- RbYPo2 (R-3m): r2SCAN with spin–orbit coupling band gap E_g including spin-orbit coupling (r2SCAN) 0.63 eV
- CdPb₂Br₆ (P3̄, #147): r2SCAN with spin–orbit coupling band gap E_g including spin-orbit coupling (r2SCAN) 2.95 eV
- C₁₄H₁₁Br₂N (P2₁, #4): r2SCAN with spin–orbit coupling band gap E_g including spin-orbit coupling (r2SCAN) 2.87 eV
- PaIBr₆ (C2/m, #12): r2SCAN with spin–orbit coupling band gap E_g including spin-orbit coupling (r2SCAN) 1.53 eV